* SnSi3O8 (space group P2/m): LDA (VWN) computed widest band gap in the vicinity of the Fermi level 2.651 eV, computed energy gap between occupied and unoccupied states 2.651 eV